Simulation summary

1. trigonal SbTe (space group P3̄m1): HSE06 theoretical bandgap 0.00 eV
2. orthorhombic AlGaCuMn (space group Pmmm): r2SCAN reflectivity (450 nm) 46 %, reflectivity (550 nm) 52 %, reflectivity (633 nm) 51 %, reflectivity (650 nm) 52 %
3. rhombohedral Pd₂CaBa (space group R3̄m): r2SCAN V/N 27.9 Å3/atom
4. trigonal Pa₂CH₂ (space group P3̄m1): r2SCAN N(E_F) including spin-orbit coupling 0.53 per eV per atom
5. orthorhombic VLi₂TeO₆ (space group Pnn2): r2SCAN shifted to the HSE06 gap theoretical absorption edge offset above E_g 0.06 eV, direct-transition absorption onset at α = 10 × 10⁴ cm⁻¹ 2.96 eV, α_direct at λ = 589 nm 0.00 per μm, η_max of an ideal 0.5 μm thick solar cell (direct transitions only) 9.2 %
6. Mg7Al3 (space group C2/m): r2SCAN plasma frequency 6.83 eV, square root of the mean-square Fermi velocity 10.0 ×10⁵ m/s, interconnect figure of merit ρλ 11.2 ×10⁻¹⁶ Ω m², plasma frequency along the direction where it is lowest 6.29 eV, ω_p,max 7.38 eV, best-axis ρλ 9.58 ×10⁻¹⁶ Ω m²
7. rhombohedral In₄Mg₂ScSr (space group R3̄m): r2SCAN width of the energy range where the principal components of Re ε differ in sign 0.00 eV, average interband ε₂ between 800 and 2500 nm 31
8. orthorhombic TiCrCuS₄ (space group Ima2): r2SCAN average Bader volume of Cu 13.4 Å^3, average Bader volume of Cr 9.7 Å^3, average Bader volume of Ti 8.9 Å^3, average Bader volume of S 22.6 Å^3
9. trigonal AlFeCu₂O₄ (space group P3̄m1): r2SCAN+U modulus of rigidity 67.3 GPa, Young's modulus of elasticity 179 GPa, transverse contraction ratio 0.33, ρ 5.35 g/cm³, bulk modulus of elasticity 162 GPa, Ranganathan–Ostoja-Starzewski anisotropy index 2.4
10. tetragonal GaAu₂Ca₃ (space group P4/mmm): r2SCAN mean Bader charge on calcium atoms 1.36 e, mean Bader charge on gold atoms -1.40 e, mean Bader charge on gallium atoms -1.28 e
11. Ta6IrSb (space group Pm-3), 121Sb Mössbauer spectrum: r2SCAN δ_IS (Sb, rel. to InSb) 3.49 mm/s, Sb Mössbauer quadrupole coupling constant e²qQ 0.00 mm/s
12. triclinic C₁₀H₁₁AuIN₃ (space group P1̄): r2SCAN+rVV10 energy spacing of the two uppermost valence bands 0.62 eV
13. Sr2Zn5Sn3 (space group Ibam): r2SCAN reflectivity (450 nm) 57 %, reflectivity (550 nm) 58 %, reflectivity (633 nm) 55 %, reflectivity (650 nm) 54 %
14. PtBe12 (space group I4/mmm): r2SCAN L* value 72, CIELAB a* 3, b* coordinate in CIELAB colour space 1, colour coordinate C* (CIELAB) 3
15. Gd2Pd6Si (space group R-3m): r2SCAN ρ × λ (worst axis) 25.0 ×10⁻¹⁶ Ω m², spin polarisation of the current -1 %
16. monoclinic UO₂(H₂AsO₄)₂·H₂O (space group C2/c): r2SCAN+rVV10 stiffness matrix element C46 -1.4 GPa